formula; space group; functional; electronic density of states near the Fermi level (within about 0.4 eV) [states/eV per atom]
CaScIn6; P4/mmm; DFT-r2SCAN; 0.450